{"compound": "MgBa4Si2N6", "space_group": "Fddd", "method": "r2SCAN+rVV10", "crystallographic density Dx [g/cm³]": 5.25, "signed distance to the hull of all other phases (positive above) [meV atom⁻¹]": -10, "cohesive energy of the solid [eV atom⁻¹]": 5.00}
{"compound": "SrNaAs", "space_group": "P-62m", "method": "r2SCAN+rVV10", "shear modulus [GPa]": 30, "Young's modulus [GPa]": 72}